Calculated properties

uncovered (110) face of molybdenum, surface Mo atom (bonded to 10 Mo, and to Cl of the adsorbate; level with the adsorbate-free surface's top heavy atom; one of 10 alike) beside reacted WCl6 (split into Cl2W (on Mo) and 4 × Cl (on Mo)), adsorbed at a surface density of 0.89 × 10¹⁴ per cm²
functional: RPBE ΔSCF on r2SCAN+rVV10 geometries
remark: its lab check passed, but had no case like this; other products may be lower
Mo 3d5/2 core-level binding energy (CLBE, Fermi-level reference, aligned to one measured peak): 227.74 eV
Mo 3d5/2 CLS relative to the substrate component: -0.16 eV